Simulation summary

inward diffusion of S at the Ir(111) surface (1.7 S atoms/nm², from its most stable site up to 2.15 Å deep to that 2.15 to 4.3 Å deep) was studied in rev-vdW-DF2 (remark: not checked against measurements; metastable, as a structure with a displaced host atom lies lower; the saddle leads to a state with a displaced host atom; not the effective barrier, as the route passes a lower minimum that would trap the atom), where its ETS − EIS without zero-point energy equals 2.68 eV.

Within PBEsol on HSE06 geometries, a nearest-neighbor Co(i)–Zn(Si) pair in diamond cubic elemental silicon (charge -1, spin 1, about C3v symmetry, nucleus: Co with 1 Zn at 2.40 Å and 9 Si at 2.48 to 2.78 Å, part of the defect and with the most spin) is found to have an integrated spin magnetization in the atom's Voronoi volume of 1.238 electrons.

Within r2SCAN+rVV10, the reaction Se-Se + H2 → Se-H + H-Se of one molecule with one Se-Se bond in non-crystalline GeSe2 (at a representative 2.34 Å bond whose attacked Se binds 1 Se and 1 Ge and whose leaving Se binds 1 Se and 1 Ge at 102° to the bond) (remark: this method missed its lab check on reaction energies; a learned potential made the glass) is found to have a ΔG of reaction at 25 °C, 1 bar per gas of 0.54 eV, a ΔG of reaction at 400 °C, 1 bar per gas of 0.94 eV and a ΔG of reaction at 900 °C, 1 bar per gas of 1.46 eV.

Within r2SCAN on HSE06 geometries, a nearest-neighbor V(O)–Ge(Zr) pair in monoclinic zirconium oxide (charge -1, spin 1/2, on the O site with 3 Zr at a mean 2.09 Å, about C1 symmetry, nucleus: Ge with 2 O at 1.88 to 1.93 Å, part of the defect and with the most spin) is found to have a CQ(⁷³Ge) of -46.5 MHz and an integrated spin magnetization in the atom's Voronoi volume of 0.436 electrons.

Within DFT (PBEsol), bulk bcc Mo without defects (stretched perpendicular to the (431) plane at 0 K, zero lateral and shear strain, smallest unit cell, which cannot slip, positive values tensile) is found to have a σnn(ε = 31.5%) of 45.7 GPa, a σnn(ε = 33%) of 45.7 GPa, a σnn(ε = 36%) of 45.2 GPa and a σnn(ε = 39%) of 44.4 GPa.

the gas-phase protolysis Mo((CH3)3CN)2(N(CH3)2)2 + CH3OH → Mo((CH3)3CN)2(N(CH3)2)(CH3O) + HN(CH3)2 was studied in PW6B95-D3(BJ)//ωB97X-D3(BJ) (remark: the same calculation in ωB97M-V missed its lab check on transition metals' reaction enthalpies), where its enthalpy change of the reaction at 298 K equals -25.6 kJ/mol.

Within PBEsol + non-self-consistent spin-orbit coupling on rescaled r2SCAN geometries, a free-standing 0.86 nm diameter [001] nanowire of PdSi (space group Pnma) (24 atoms per repeat, as Pd12Si12) (remark: partly reconstructed from the ideal cut) is found to have a density of states at the Fermi level of 0.325 states/(eV atom).

the transition state for the gas-phase ligand-exchange reaction Nb(CH3)3Cl2 + Zn(C2H5)2 → Nb(C2H5)(CH3)3Cl + Zn(C2H5)Cl (S = 0 pathway) was studied in ωB97X-D3(BJ), where its forming Zn–Cl bond length equals 2.30 Å and its MBO of the forming Zn–Cl bond equals 0.52.

A nearest-neighbor N(i)–Si(Al) pair in 2H-aluminium nitride (charge -1, spin 1/2, about C1 symmetry, nucleus: Si with 4 N at 1.71 to 1.85 Å, part of the defect and with the most spin) was studied in hybrid DFT (HSE06) (remark: this charge is never the stable one; the isotropic part lacks core polarization), where its weakest principal silicon-29 hyperfine coupling equals -305 MHz, its ²⁹Si principal hyperfine coupling constant (intermediate in magnitude) equals -305 MHz and its largest-magnitude principal value of the ²⁹Si hyperfine tensor equals -393 MHz.

one H2 molecule on free-standing monolayer 1H-MoS2 with a vacancy of one Mo and three of its S neighbours (cut from the upper face) (chemisorbed) was studied in HSE06-D3(BJ) on r2SCAN+rVV10 geometries (remark: the defect has reconstructed, with an atom moved to another site; one such state, which may not be the lowest), where its theoretical Eg at Γ (77-atom periodic sheet) equals 1.37 eV.

Within harmonic transition-state theory on RPBE//rev-vdW-DF2, the elementary step CH3NH* + * → CH3* + NH* on Al-terminated NiAl(100) is found to have a log10 of the forward rate constant in s⁻¹ at 200 °C of -7.9, a log10 of the forward rate constant in s⁻¹ at 300 °C of -4.1, a log10 of the forward rate constant in s⁻¹ at 400 °C of -1.3 and a log10 of the reverse rate constant in s⁻¹ at 300 °C, per site at unit coverages of -9.3.

the reaction Si2Cl6* → 2 SiCl3* on Co/Si-terminated CoSi(100) precovered with 6.8 Cl per nm² (1.17 nm² surface supercell) was studied in harmonic transition-state theory on RPBE//rev-vdW-DF2 (remark: the layer rearranges into a higher form than its reference, and a lower one may exist; only an estimate, as no saddle converged; may be too fast, as any rise to the separated fragments isn't counted), where its log10 of the reactive sticking probability at 300 °C, assuming no blocking by the layer equals -59.7.

Within r2SCAN+rVV10, the etch step Cl2(g) → Cl (on 1 La) + Cl (on 2 La and 1 O) (Cl2 breaking its Cl-Cl bond) on bare hexagonal La2O3(0001) (1.20 nm² cell) (remark: not checked against measurements; no saddle was found; the molecule's bond ends only stretched, and its full parting wasn't followed) is found to have a reaction barrier relative to the initial structure of the pathway of 0.00 eV.

Co_i in amorphous Si4O5N2 (q = 0, average of the lowest-energy sites of the cells) was studied in PBEsol on r2SCAN geometries (remark: not checked against measurements; a learned potential made the glass; charge or spin leaves the guest in some cells), where its solution energy referenced to bulk Co equals 2.57 eV and its incorporation energy relative to an isolated Co atom equals -3.25 eV.

Within rev-vdW-DF2//r2SCAN+rVV10, the etch step (*N)2(*NH)SiF + HF(g) + H2O(g) → (*N)(*NH)SiF2 + *NH + H2O(g) (HF breaking the Si-N back bond (to *N), with H2O as the proton's relay) on β-Si3N4 (0001) slab with 6.0 surface NH2 and 6.0 surface NH per square nanometer (surface unit cell of 1.50 nm²) (remark: r2SCAN+rVV10 missed its lab check on barriers; a barrierless path may exist; a higher saddle may lie on the way; the saddle covers only a later part of the step) is found to have a barrier height measured from the adsorbed state of 1.27 eV and an apparent activation barrier relative to the separated reactants of -0.02 eV.

Within PBEsol on HSE06 geometries, F on O's site next to Y on Hf's site in HfSiO4 (space group I41/amd) (charge +1, spin 1/2, about Cs symmetry, nucleus: F with 1 Si at 1.66 Å, 1 Y at 2.30 Å and 1 Hf at 2.51 Å, part of the defect, 4.33 Å from the atom with the most spin) (remark: in a test radical the isotropic part was over 25% off the all-electron value) is found to have a Fermi contact hyperfine constant for ¹⁹F of -0.80 MHz and an anisotropic ¹⁹F hyperfine constant b (A∥ = a + 2b) of 0.41 MHz.